Simulation summary

Within LDA, lead on the magnesium site (Pb_Mg) (site 5 of 7) in Mg14ZrAl intermetallic (Amm2, No. 38) (1/28 substitution) is found to have a density of states within about 0.4 eV of the Fermi level of 0.486 states/eV per atom.

The (100) facet of MnFe5Ni6 intermetallic (C2/m, No. 12) (t_film = 6.1 Å) was studied in r2SCAN, where its surface energy equals 2.28 J/m².

The (100) facet of Nb5Bi intermetallic (Cmmm, No. 65) (t_film = 4.6 Å) was studied in rMS-RPBEl, where its work function equals 4.10 eV.

A free-standing 2D crystal of calcium tin sulfide (CaSn2S5) (Pmmn, No. 59) (2 monolayers) was studied in r2SCAN+D3(BJ), where its ionization potential equals 6.58 eV.

Within PBEsol, gadolinium orthoniobate(010) surface (P2/c, No. 13) (t_film = 10.9 Å) is found to have an electron affinity of 4.40 eV.

Within r2SCAN, the (10-10) facet of Y2RuIn3 intermetallic (P63/mmc, No. 194) (t_film = 5.0 Å) is found to have a density of states within about 0.2 eV of the Fermi level of 0.727 states/eV per atom.

The (100) surface of Hf2WSi2 (P4/mbm) (13.2 Å film) was studied in r2SCAN+rVV10+SOC, where its work function equals 4.20 eV.

Zr4InC2S (P-6m2, No. 187) was studied in SevenNet-0 (machine-learned potential) (remark: without LO-TO splitting), where its highest zone-center phonon frequency equals 433 cm⁻¹.